## Si(OEt)4 adsorbed on bare NiAl(110), molecularly adsorbed at 1.08 per nm²
r2SCAN+rVV10 results
remark: partly dissociated, with a bond stretched by over 18%
Q_Bader(adsorbate), net: -1.10 e
ΔΦ: -1.46 eV

## the reaction Ru(cymene)(chd)* → Ru(cyclo[C(CH(CH3)2)CHCHC(CH2)CHCH])(chd)* + H* on Ru(0001) precovered with 0.6 cymene per nm², 1.59 nm² cell, chd: 1,3-cyclohexadiene, cymene: p-cymene
optB88-vdW//rev-vdW-DF2 results
remark: the same calculation in rev-vdW-DF2 missed its lab check on clean surfaces' barriers; any barrier to entering the layer is left out
transition-state energy referenced to the vapour-phase reactant: -1.03 eV

## clean Mo(110) surface, C atom (in C3H9Si; bonded to 3 H and Si) of reacted SiMe3Cl (split into C3H9Si (on Mo) and Cl (on Mo)), at a coverage of 0.89/nm²
PBEsol ΔSCF on r2SCAN+rVV10 geometries results
remark: its lab check passed, but had no case like this; other products may be lower
Fermi-referenced C 1s XPS binding energy calibrated to a single measured peak: 283.85 eV

## monoclinic Ga₂O₃, oxygen vacancy, on O bonded to 4 Ga at 2.01 Å on average, magnetization 0 μB per cell at charge +2 and 1 μB per cell at charge +1, not the lowest-energy form at charge +1
HISS results
remark: one charge is never the lowest (negative U); from an extrapolated curve; such barriers missed their lab check, and real ones can be far lower
height of the crossing point above the initial-state minimum in the configuration coordinate diagram, electron capture at q = +2: 0.03 eV
Marcus barrier for electron capture in charge state +2: 0.05 eV

## amorphous InGaZnO4 (cooled at 270 K/ps), Ga atom (bonded to 5 O; 3.75 Å from the defect) at an O vacancy (charge +2; the missing O was bonded to 1 In, 1 Ga and 2 Zn; nearest metals In at 2.4 Å, Zn at 2.4 Å, Ga at 2.6 Å, Zn at 3.0 Å and Zn at 3.2 Å)
LAK on r2SCAN geometries results
remark: such values missed their lab check; a learned potential made the glass; the sign means little, as η is near 1
C_Q (e²qQ/h) of ⁷¹Ga: 12.1 MHz

## amorphous Al₂O₃ surface bearing 7.2 OH groups per nm², reaction O-H* + MoO2Cl2 → O-MoO2Cl* + HCl at a full inhibitor layer of phenol (bound by phenol + OH* → C6H5O* + H2O; 3.6 per nm²), in-plane cell area 1.11 nm²
r2SCAN+rVV10 results
remark: not checked against measurements; an unconfirmed saddle; one patch of a glass that a learned potential made; the slab has a lower form
ΔETS (vs. separated reactants): 0.33 eV
surface reaction barrier starting from the adsorbed state: 0.92 eV

## amorphous In-Ga-Zn-O (In:Ga:Zn = 4:1:1), In atom (bonded to 6 O at 2.08 to 2.41 Å), quenched sample no. 3, free of defects
HSE06 on r2SCAN geometries results
remark: such values missed their lab check, which had only other elements; a learned potential made the glass
indium-115 quadrupolar coupling C_Q: -134 MHz

## gas-phase reaction Si(OCH3)3(CH2CH2CH3) + Si(OH)(NH2)3 → Si(NH2)3(OSi(OCH3)2(CH2CH2CH3)) + CH3OH, second reactant: a molecular model of a silanol on nitride; surface modeled: silicon nitride
ωB97M-V//ωB97X-D3(BJ) results
remark: not checked against measurements
ΔHr(T = 298 K): -27.1 kJ/mol
Gibbs free energy of reaction at 100 °C and 1 bar: -16.3 kJ/mol
Gibbs free energy of reaction at 200 °C and 1 bar: -12.9 kJ/mol
Gibbs free energy of reaction at 300 °C and 1 bar: -9.4 kJ/mol
Gibbs free energy of reaction at 400 °C and 1 bar: -5.8 kJ/mol

## insertion Ti(CH₃)Cl₃(g) + SiH₂(g) → Ti(SiH₂Cl)(CH₃)Cl₂(g)
ωB97M-V//ωB97X-D3(BJ) results
remark: this method missed its lab check on activation energies
TS enthalpy at 298 K relative to separated reactants (singlet pathway, step 2 of 2): -130.6 kJ/mol

## Pca2_1 Hf₀.₅Zr₀.₅O₂ (111) slab in vacuum (5 cation layers), Ps along c, interleaved Hf and Zr atomic layers, each surface carrying 1 H₂O and the positive one donating 1 H⁺ to the negative one, counts per 45 Å² cell
r2SCAN+rVV10 results
remark: not checked against measurements
average cation–OH bond length for 2-fold coordinated OH on the negative polar surface: 2.15 Å
mean Bader charge on OH bonded to 2 cations at the negative polar face: -0.70 e

## diamond cubic Si [Fd-3m], interstitial O next to interstitial O, charge 0, Cs symmetry
r²SCAN results
average O–Si bond length over 2 bonds to one of the defect's two O atoms in a 64-site supercell with one k-point: 1.634 Å
O–Si separation averaged over 2 neighbours of the defect's other oxygen atom (64-site supercell, single-k-point sampling): 1.641 Å
net integrated spin magnetization: 0 Bohr magnetons

## gas-phase ion-pair formation e⁻ + EtCpH → C7H9⁺ (SMILES C[CH]C1=CC=CC1) + H⁻ + e⁻, parent molecule: 1-ethylcyclopentadiene
r2SCAN-D4//ωB97X-D3(BJ) results
remark: not checked against measurements
0 K thermochemical threshold energy: 8.96 eV

## amorphous InZnO_x (In/Zn = 2/1), Zn atom (neighbours O at 1.94, 2.01, 2.02 and 2.07 Å; H at 1.72 Å; nearest metal Zn at 2.99 Å; 1.72 Å from the defect) at interstitial H (charge 0; as H on metal; nearest metals Zn at 1.7 Å, Zn at 2.4 Å, In at 2.8 Å, In at 3.1 Å and Zn at 3.2 Å)
LAK on r2SCAN geometries results
remark: a learned potential made the glass; the structure isn't a minimum in HSE06; this form is never the stable one in HSE06
s contribution to the local spin moment in the PAW sphere: -0.007 electrons
p contribution to the atom's net spin in its projector augmented-wave (PAW) sphere: 0.000 electrons
local d spin magnetization in the PAW sphere: 0.080 electrons

## hydroxylated wurtzite ZnO(0001), with 5.6 bridging OH per nm², reaction O-H* + Hf(NMe2)4 → O-Hf(NMe2)3* + HNMe2 (Hf(NMe2)4 = tetrakis(dimethylamido)hafnium), 1.08 nm² cell, gas at 10 Pa
transition-state theory on r2SCAN+rVV10 results
remark: not checked against measurements; the polar slab has an unscreened field
Arrhenius activation energy for product desorption into the gas phase at 250 °C: 0.73 eV
log10 of the attempt frequency for desorption of the volatile product in s⁻¹ at 250 °C: 18.4
log10[k_des(product) (s⁻¹)] at 250 °C: 11.3

## the aqueous cleavage of the Si-H bond of SiH(SiH3)2-H (a cluster model of silicon) by F⁻, 2 further explicit waters, etchant at 1 mol/L, associative path
DLPNO-CCSD(T)/CBS//B3LYP-D4 plus ωB97M-V/SMD solvation results
remark: this method missed its lab check; the change with temperature is unreliable
log10 of the Eyring rate constant per bond (s⁻¹) at 80 °C and 1 M etchant: -6.0

## Al [Fm-3m], A-type step on the (111) surface, unreconstructed, monatomic step, from vicinal (112), terrace width 6.6 Å
r2SCAN+rVV10 on rescaled PBEsol geometries results
remark: this method missed its lab check; not converged with the slab's thickness or the k-mesh
energy to form one repeat length of step edge: 285 meV
step formation energy β per unit length: 101.3 meV/Å